Calculated properties

β-trisilicon tetranitride in P63/m, no. 176, (C_{N}–H_{i}) defect complex, charge -1, spin 1/2, on the N site with 3 Si at a mean 1.74 Å, about Cs symmetry, nucleus: N with 3 Si at 1.71 to 1.74 Å, 1.74 Å from the atom with the most spin, mean of 2 alike, the higher in isotropic coupling's size of 2 such
functional: HSE06
remark: this charge is never the stable one
principal ¹⁴N hyperfine value (smallest in size): 41.7 MHz
principal ¹⁴N hyperfine value (middle in size): 42.0 MHz
principal ¹⁴N hyperfine value (largest in size): 46.5 MHz
core-polarization part of the isotropic ¹⁴N hyperfine coupling: -0.50 MHz